{"formula": "HfSnO3", "sg": "R-3", "case": "atomically thin sheet, 1 monolayer", "xc": "SevenNet-0 (machine-learned potential)", "remark": "doubtful: it includes the strain energy of another functional's geometry", "formation energy [eV/atom]": -2.6}
{"formula": "ordered SnAs0.25P0.75", "sg": "Pm-3m", "xc": "SevenNet-0 (machine-learned potential)", "formation energy [eV/atom]": 0.0}
{"formula": "CuLa2Si", "sg": "P4/mmm", "xc": "MACE-MPA-0 (machine-learned potential)", "volume [Å³/atom]": 25}
{"formula": "WNbTe2S2", "case": "atomically thin sheet", "xc": "PW91", "remark": "doubtful", "density of states within about 0.4 eV of the Fermi level [states/eV per atom]": 0.517}